## COOH adsorbed on the (10-15) surface of Ru precovered with 2.4 Me-amd per nm², 1.69 nm² cell, Me-amd: N,N'-dimethylacetamidinate
RPBE//rev-vdW-DF2 results
remark: the same calculation in rev-vdW-DF2 missed its lab check on clean surfaces; the clean surface's cell may differ in width
change in adsorption energy relative to the clean surface (positive = weaker binding): 0.50 eV

## SiH3SiH2 adsorbed on Mo(321) precovered with 6.3 I per nm², 1.11 nm² cell
rev-vdW-DF2 results
remark: this method missed its lab check on clean surfaces; the layer rearranges into a higher form than its reference, and a lower one may exist; an adsorbate has partly split; an adsorbed state may be short-lived
change in adsorption energy relative to the clean surface (positive = weaker binding): 1.60 eV

## NiCp2 adsorbed on Ni/Si-terminated NiSi(111) precovered with 7.8 Ni per nm², periodic surface cell of 1.54 square nanometres
r2SCAN+rVV10//rev-vdW-DF2 results
remark: the same calculation in rev-vdW-DF2 missed its lab check on clean surfaces; an adsorbate's ring lies on the surface, and has nearly left its metal; it binds differently on the clean surface
change in adsorption energy relative to the clean surface (positive = weaker binding): -1.60 eV

## IrCl(CO)3 adsorbed on Ir(111) precovered with 15.5 Zn per nm², 1.03 nm² cell
RPBE//rev-vdW-DF2 results
remark: the same calculation in rev-vdW-DF2 missed its lab check on clean surfaces; it may split as it lands; it binds differently on the clean surface
change in adsorption energy relative to the clean surface (positive = weaker binding): 1.50 eV

## CoCp2 adsorbed on Co/Si-terminated CoSi(100) precovered with 10.2 H per nm², periodic surface cell of 1.56 square nanometres
r2SCAN+rVV10//rev-vdW-DF2 results
remark: the same calculation in rev-vdW-DF2 missed its lab check on clean surfaces; the energy of spin polarization is rev-vdW-DF2's; includes a transfer of charge that depends on the cell, and is probably overstated; the slab's lower magnetic state isn't used; it binds differently on the clean surface
change in adsorption energy relative to the clean surface (positive = weaker binding): 0.17 eV